DFT results

Crystal, Symmetry, Method, Result
Cl₂La₂Sb, "P3̄m1, trigonal", r2SCAN+rVV10, transport spin polarization (negative if minority spins dominate) 0.0 %; root-mean-square Fermi speed ⟨v_F²⟩^(1/2) 4.09 10⁵ m/s; min. plasma freq. over all directions 1.15 eV; resistivity scaling figure of merit ρ_0 × λ 27.8 10⁻¹⁶ Ω m²; ρλ along the best axis 19.8 10⁻¹⁶ Ω m²; product of bulk resistivity and mean free path along the least favourable axis 153.9 10⁻¹⁶ Ω m²
Br₅NaSn₂, "C2/c, monoclinic", "r2SCAN, of the electrons alone, at long wavelengths", linear birefringence 0.175; optical index n 2.198
Ag₂Cl₉Cs₃Pb₂, "Cmce, orthorhombic", DFT (r2SCAN), DOS effective mass of electrons m_de 0.60 mₑ; minimum directional electron effective mass 0.40 mₑ; m*_e along the heaviest axis 1.91 mₑ; splitting between the lowest and next conduction bands at the conduction band minimum 0.90 eV; valence-band DOS effective mass 0.74 mₑ; smallest principal effective mass of holes 0.37 mₑ
As₃CdKO₆, "P3, trigonal", GW (G0W0 from r2SCAN), calculated E_g 4.08 eV